First-principles data

Ca$_3$Ru$_4$Si$_4$ in I-43m
functional: r2SCAN meta-GGA
nearest neighbours (Ru–Si): 2.34 Å
nearest neighbours (Ca–Si): 3.03 Å

C36 NbZn$_2$ in P6$_3$/mmc
functional: r2SCAN meta-GGA
resistivity times mean free path along worst axis: 32.4 ×10⁻¹⁶ Ω m²

FeRu6Al5 in Immm
functional: r2SCAN meta-GGA
states at the Fermi level: 0.60 per eV per atom

YTiGe$_3$ in P6$_3$/mmc
functional: r2SCAN meta-GGA
colour CIELAB (L*): 76
colour CIELAB (a*): -1
colour CIELAB (b*): -3
colour CIELAB (C*): 3

Ba$_2$BiFeS$_5$ in Pnma
functional: r²SCAN+rVV10
distance to the next valence band of its spin: 0.00 eV

C$_4$H$_5$N$_2$SCl in Cmcm
functional: r²SCAN+rVV10
remark: elastically unstable
density: 1.51 g/cm³

RhPtZnGa in F-43m
functional: r2SCAN meta-GGA
formation energy: -0.64 eV per atom

ZrRhPd in Cm
functional: r2SCAN meta-GGA
mean Bader basin volume (Zr): 12.7 Å³
mean Bader basin volume (Rh): 18.9 Å³
mean Bader basin volume (Pd): 17.8 Å³

Li$_4$CoCr$_3$O$_8$ in P2/m
functional: HSE06 hybrid DFT
sizes of the largest moments within atomic spheres (Cr): 2.44 μB

K2Li2ZrO4 in C2/m
functional: r2SCAN meta-GGA
distance to the next valence band: 0.01 eV

Y2MgRh4As3 in P-4m2
functional: r2SCAN meta-GGA
formation energy: -0.97 eV per atom

ordered SrMg$_{0.5}$Zn$_{2.5}$ in Cmcm
functional: r2SCAN meta-GGA
colour CIELAB (L*): 86
colour CIELAB (a*): 1
colour CIELAB (b*): 8
colour CIELAB (C*): 8